KAgTe in P-62m by DFT-r2SCAN => density ρ 5.360 g cm⁻³, mean distance to the closest neighbouring atom 3.126 Å, a 7.531 Å, c lattice constant 5.195 Å, average nearest-neighbor distance around Ag (CN = 12) 3.416 Å
calcium diantimonide (CaSb2) in Cmcm by DFT-PBEsol => density ρ 5.785 g cm⁻³, mean distance to the closest neighbouring atom 3.111 Å, a 4.607 Å, b 16.58 Å, c lattice constant 4.263 Å, average of the 2 shortest interatomic distances from the Sb site 3.062 Å
Zn2Sn2S3Se in Cm by DFT-PBEsol => density ρ 5.094 g cm⁻³, mean distance to the closest neighbouring atom 2.411 Å, a 14.89 Å, b 3.828 Å, c lattice constant 6.290 Å, β (conventional cell) 98.89 deg
Zr6NiIn2 in P-62m by DFT-r2SCAN => density ρ 7.134 g cm⁻³, mean distance to the closest neighbouring atom 2.844 Å, a 8.084 Å, c lattice constant 3.437 Å, average of the 6 shortest interatomic distances from the Ni site 2.621 Å
Cd4Al in Immm by DFT-PBEsol => density ρ 7.816 g cm⁻³, mean distance to the closest neighbouring atom 2.955 Å, a 2.955 Å, b 4.260 Å, c lattice constant 16.09 Å, average of the 12 shortest interatomic distances from the Cd site 3.071 Å
CuInSTe in I2_12_12_1 by DFT-r2SCAN => density ρ 5.496 g cm⁻³, mean distance to the closest neighbouring atom 2.450 Å, a 5.865 Å, b 5.912 Å, c lattice constant 11.78 Å, average of the 4 shortest interatomic distances from the Cu site 2.463 Å
Pt2SnPdSe8 in P-1 by r²SCAN+D3(BJ) => density ρ 7.798 g cm⁻³, mean distance to the closest neighbouring atom 2.530 Å, a 6.599 Å, b 6.634 Å, c lattice constant 7.488 Å, average nearest-neighbor distance around Pd (CN = 6) 2.534 Å
ZrTiGeSi3 in C2 by DFT-r2SCAN => density ρ 5.191 g cm⁻³, mean distance to the closest neighbouring atom 2.614 Å, a 5.005 Å, b 8.591 Å, c lattice constant 5.064 Å, β (conventional cell) 119.6 deg
ScAgCd2 in Fm-3m by DFT-r2SCAN => density ρ 7.976 g cm⁻³, mean distance to the closest neighbouring atom 2.945 Å, a 6.801 Å, average of the 8 shortest interatomic distances from the Cd site 2.945 Å
Ta2Nb2W4BC3 in Cm by DFT-r2SCAN => density ρ 13.88 g cm⁻³, mean distance to the closest neighbouring atom 2.148 Å, a 9.599 Å, b 6.193 Å, c lattice constant 7.178 Å, β (conventional cell) 131.8 deg
ZrTiPdPtSi2 in I212121 by DFT-HSE06 => density ρ 7.801 g cm⁻³, mean distance to the closest neighbouring atom 2.557 Å, a 5.956 Å, b 5.957 Å, c lattice constant 11.92 Å, average nearest-neighbor distance around Pt (CN = 8) 2.583 Å
lutetium niobate (LuNbO4) in F-43m by DFT-r2SCAN => density ρ 2.981 g cm⁻³, mean distance to the closest neighbouring atom 1.881 Å, a 9.043 Å, average of the 4 shortest interatomic distances from the Lu site 2.073 Å